crystal & case & method & remark & result \\
\hline
splitting of chemisorbed CHCHCHCHCHCH$_2$CHC into adsorbed CHCHCHCHCHCHCHC and a hydrogen adatom on Al-terminated θ-CuAl$_2$(001) & - & optB88-vdW//rev-vdW-DF2 & the same calculation in rev-vdW-DF2 missed its lab check & forward barrier E$_a$,fwd, referenced to the adsorbed reactant 1.07 eV \\
freestanding ZrO$_2$ membrane with (011) faces and 12 cation layers, derived from the centrosymmetric Pbcn polymorph & indices defined for lattice constants 5.0, 5.6, 5.2 Å, nothing adsorbed & PBEsol on r2SCAN+rVV10 geometries & not checked against measurements; the Pbcn crystal isn't quite a minimum; the film left that phase as it relaxed, and what it became depends on the search & surface excess energy per unit area relative to the parent crystal, averaged over both sides 1.272 J/m²; ΔE vs. bulk monoclinic (P21/c) 413.7 meV per cation; magnitude of the vacuum-level offset between the two faces 0.01 eV \\
Si dangling bond (backed by three Si) near the interface of HfO2/SiO2 on Si(001) (model 2) & 0.6 Å into the Si from interface 1, the upper (001) face of Si against SiO2, total charge 0, reaction: Si• + H2 → Si-H + H & LC-ωPBE & one path at one site in one model; the same calculation in HSE06 missed its lab check & E$_{IS}$ relative to neutral DB + H$_2$(g) 0.01 eV; E$_{TS}$ − E(DB⁰) − E(H$_2$, gas) 1.07 eV; reaction energy at infinite separation of reactants and products 0.95 eV \\
amorphous InGaZnO$_4$ with 6.9 OH/nm² & reaction O-H* + Ru(EtCp)2 → O-Ru(EtCp)* + EtCpH (Ru(EtCp)2 = bis(ethylcyclopentadienyl)ruthenium) at a full inhibitor layer of (dimethylamino)trimethylsilane (bound by SiMe3(NMe2) + H* → SiC3H9* + C2H7N; 3.4 per nm²), less one molecule per cell,, 1.16 nm² supercell & r2SCAN+rVV10 & not checked against measurements; one patch of a glass that a learned potential made; the slab has a lower form & TS energy relative to separated reactants 3.35 eV; E$_{TS}$ − E$_{IS}$, with the adsorbed state as initial state (IS) 4.08 eV; inhibitor-induced shift in transition-state energy (inhibited minus uninhibited surface, each at its best site) 2.72 eV; energy of the adsorbed products relative to the separated reactants 2.44 eV; reaction energy from the separated reactants to the separated products 2.33 eV \\
amorphous SiO$_2$ with 4.1 OH/nm² & band of the C-H stretch of CH2 bonded to C and N (the higher in wavenumber of 2 such; one mode per cell) at the reacting site after the step O-H* + O-Hf(NEtMe)3* → (O)2Hf(NEtMe)2* + HNEtMe (earlier: Hf(NEtMe)4 binds at O-H and loses NEtMe as HNEtMe), cell area 1.5 nm² & rev-vdW-DF2 & one small patch, and a learned potential made the glass; the product may have lower forms & mean bond distance of the stretching bonds 1.103 angstrom \\
Si dangling bond (backed by three O) near the interface of nitrided SiO2 on Si0.75Ge0.25(110) strained to Si & z = 6.1 Å into amorphous SiO$_2$, with z = 0 at interface 1 & HISS & one site in one model; the same calculation in HSE06 missed its lab check & +1/0 trap level above the Si$_{0.75}$Ge$_{0.25}$ valence band edge 0.30 eV \\
HI adspecies on the Si termination of NbSi$_2$(10$\bar{1}$2) & - & detailed balance with unit sticking on rev-vdW-DF2 & this method missed its lab check on binding energies & log10(k$_{des}$/s⁻¹) at 200 °C 11.3; log10(k$_{des}$/s⁻¹) at 300 °C 11.9; log10(k$_{des}$/s⁻¹) at 400 °C 12.2 \\
the gas-phase dissociative ionization e⁻ + VEtCl3 → VCl3 + C2H5⁺ + 2 e⁻ & - & B2GP-PLYP-D3(BJ)//ωB97X-D3(BJ) & not checked against measurements; spin-contaminated & thermochemical onset at 0 K 9.76 eV \\
second transition state in the aqueous cleavage of the Ge-H bond of Ge(SiH3)F2-H (a cluster model of SiGe) by HF2⁻ & 3 further explicit waters, etchant at 1 mol/L, associative path; at this point: Ge-F forms and 2 H transfers & B3LYP-D4/C-PCM & - & Ge-H bond distance (bond to the leaving group) 1.534 angstrom; imaginary frequency (absolute value) 414 1/cm; length of the forming Ge–F bond 2.130 angstrom; angle of the bond being formed to the leaving-group bond 84 degrees \\
gas-phase dissociative electron attachment e⁻ + Mo(NtBu)2(NH2) → Mo(NtBu)(NH2) + NtBu⁻ & - & ωB97M-V//ωB97X-D3(BJ) & not checked against measurements & thermochemical onset at 0 K 4.37 eV \\
the gas-phase reaction Zr(N(CH3)2)4 + SiH3NHSiH3 → Zr(N(SiH3)2)(N(CH3)2)3 + HN(CH3)2 & second reactant: a molecular model of an imide bridge; surface modeled: silicon nitride & PW6B95-D3(BJ)//ωB97X-D3(BJ) & not checked against measurements & H(TS) − H(separated reactants) at 298 K on the singlet (S = 0) surface -13.1 kJ/mol \\
*Mo((CH$_3$)$_3$CN)2 → *Mo((CH$_3$)$_3$CN) + *(CH$_3$)$_3$CN over Mo(321) & - & harmonic transition-state theory on optB88-vdW//rev-vdW-DF2 & the same calculation in rev-vdW-DF2 missed its lab check on barriers & log10 of the forward rate coefficient in s⁻¹ at 200 °C 6.6; log10 of the forward rate coefficient in s⁻¹ at 300 °C 7.7; log10 of the forward rate coefficient in s⁻¹ at 400 °C 8.6; log10 of the site-normalized backward rate constant in s⁻¹ at unit coverages, 300 °C 6.4 \\